Calculated properties

cubic diamond (Fd-3m) with 3.12% substitution of C by Si (dopant density 5.5×10²¹ cm⁻³) (regularly spaced neutral dopants, constrained to the pristine r2SCAN cell, no SO coupling) was studied in TASK on r2SCAN geometries (remark: the same calculation in HSE06 missed its lab check), where its calculated bandgap shift upon doping, measured between the host-like band edges equals -0.266 eV.

AlN (P63mc) with S on 2.78% of the N sites (1.3×10²¹ cm⁻³) (periodic array of neutral dopants, at the undoped r2SCAN lattice, site symmetry m, no spin-orbit coupling) was studied in LAK on r2SCAN geometries (remark: not checked against measurements; other states lie between the host-like edges), where its calculated bandgap shift upon doping, measured between the host-like band edges equals 0.062 eV.

Within HSE06 on r2SCAN geometries, V-substituted SnO2 (P42/mnm, Sn-site dopant fraction x = 4.17%, N_V = 1.1×10²¹ cm⁻³) (regularly spaced neutral dopants, constrained to the pristine r2SCAN cell, no SO coupling) (remark: not checked against measurements; other states lie between the host-like edges) is found to have a calculated bandgap shift upon doping, measured between the host-like band edges of 0.072 eV and a calculated energy gap between the highest occupied and lowest unoccupied bands of the doped cell on the k-point mesh of 2.828 eV.

Within r²SCAN, Te-substituted 4H-SiC (P63mc, dopant concentration 7.6×10²⁰ cm⁻³, 1.56% of C positions) (supercell with periodic neutral dopants, hexagonal site, 4 nearest-neighbour Si, lattice vectors of the undoped host (r2SCAN), site symmetry m, scalar-relativistic (no SOC)) (remark: not checked against measurements; another form is close in energy, and other methods may prefer it; other states lie between the host-like edges) is found to have a calculated bandgap shift upon doping, measured between the host-like band edges of -0.168 eV.

Within HSE06 on r2SCAN geometries, Si3Ge (P-4m2) with Pb on 2.08% of the Si sites (7.5×10²⁰ cm⁻³) (ordered alloy, periodic array of neutral dopants, site beside 2 Si and 2 Ge, at the undoped r2SCAN lattice, site symmetry mm2, no spin-orbit coupling) (remark: this method missed its lab check; another form is close in energy, and other methods may prefer it) is found to have a calculated bandgap shift upon doping, measured between the host-like band edges of -0.049 eV.

Mg-doped InAlP2 (P-4m2, 1.4×10²¹ cm⁻³, 12.5% of Al sites substituted) (ordered-alloy model without spin-orbit coupling, periodic arrangement of neutral dopant atoms, undoped bulk r2SCAN cell dimensions) was studied in HSE06 on r2SCAN geometries (remark: this method missed its lab check), where its calculated bandgap shift upon doping, measured between the host-like band edges equals -0.013 eV.

Within r2SCAN on r2SCAN+rVV10 geometries, 2H-MoSe2 (P63/mmc) with Ru on 4.17% of the Mo sites (6.7×10²⁰ cm⁻³) (bulk layered crystal, periodic array of neutral dopants, at the undoped r2SCAN+rVV10 lattice, site symmetry mm2, no spin-orbit coupling) (remark: not checked against measurements; another form is close in energy, and other methods may prefer it; other states lie between the host-like edges) is found to have a calculated bandgap shift upon doping, measured between the host-like band edges of 0.067 eV.

Within TASK on r2SCAN geometries, cubic SrTiO3 (Pm-3m) with Cl on 2.08% of the O sites (1.0×10²¹ cm⁻³) (periodic array of neutral dopants, at the undoped r2SCAN lattice, no spin-orbit coupling) (remark: the same calculation in HSE06 missed its lab check; forms that distort the whole host were lower) is found to have a calculated bandgap shift upon doping, measured between the host-like band edges of 0.121 eV.

B-doped InP (F-43m, 3.1×10²⁰ cm⁻³, 1.56% of In sites substituted) (non-SOC calculation, ordered array of charge-neutral dopants, undoped r2SCAN+rVV10 cell parameters) was studied in TASK on r2SCAN geometries (remark: the same calculation in HSE06 missed its lab check), where its calculated bandgap shift upon doping, measured between the host-like band edges equals -0.138 eV.

Within r²SCAN, Li-doped CdTe (F-43m, 2.3×10²⁰ cm⁻³, 1.56% of Cd sites substituted) (non-SOC calculation, ordered array of charge-neutral dopants, undoped r2SCAN+rVV10 cell parameters) (remark: the same calculation in HSE06 missed its lab check) is found to have a calculated bandgap shift upon doping, measured between the host-like band edges of 0.026 eV.

Within LAK on r2SCAN geometries, Be-doped BAs (F-43m, 5.7×10²⁰ cm⁻³, 1.56% of B sites substituted) (regularly spaced neutral dopants, constrained to the pristine r2SCAN cell, no SO coupling) (remark: the same calculation in HSE06 missed its lab check) is found to have a calculated bandgap shift upon doping, measured between the host-like band edges of -0.050 eV.

2H-MoSe2 (P63/mmc) with P on 1% of the Se sites (3.2×10²⁰ cm⁻³) (bulk layered crystal, periodic array of neutral dopants, at the undoped r2SCAN+rVV10 lattice, no spin-orbit coupling) was studied in LAK on r2SCAN+rVV10 geometries (remark: the same calculation in HSE06 missed its lab check), where its calculated bandgap shift upon doping, measured between the host-like band edges equals -0.049 eV.